a-HfO2 (6.7 OH/nm²), inhibitor layer of diethyl sulfide (bound by Et2S → Et2S*), inhibitor coverage 0.8 nm⁻² (molecules), 1.19 nm² cell; r2SCAN+rVV10 (remark: one patch of a glass that a learned potential made; this layer may not form); mean length of the S-Hf bonds to the surface 2.89 Å; mean Bader charge of a molecule's largest adsorbed fragment 0.05 e; change in the cell's dipole moment from the uninhibited surface (positive if its positive end points outward) 0.20 e Å